First-principles data

Calculations on the reaction C2H5* + O* → CH3CH* + OH* on Rh(100) with r2SCAN+rVV10//rev-vdW-DF2 (remark: the same calculation in rev-vdW-DF2 missed its lab check) yield a barrier height from the separately adsorbed reactants of 0.94 eV.
With RPBE//rev-vdW-DF2, we obtain for the reaction ZrI₄* + AlI₂* → AlI₃* + ZrI₃* on Al-terminated D023-ZrAl₃(110) (remark: only an estimate, as no saddle converged; further bonds break past the saddle) a barrier height from the separately adsorbed reactants of 0.65 eV.
With RPBE//rev-vdW-DF2, we obtain for the Langmuir–Hinshelwood step BH₃* + Cl* → BH₂* + HCl* on the (0001) surface of Ru precovered with 5.9 Cl per nm² (1.02 nm² of surface per periodic cell) a barrier height from the separately adsorbed reactants of 1.84 eV and a reverse activation barrier from the separately adsorbed products of 1.24 eV.
With rev-vdW-DF2, we obtain for the reaction Hf(N(CH3)2)3(Cp)* + H* → Hf(N(CH3)2)2(Cp)* + HN(CH3)2* on Si-terminated HfSi(210) (axes b < c < a) (remark: this method missed its lab check; only an estimate, as no saddle converged) a barrier height from the separately adsorbed reactants of 1.60 eV.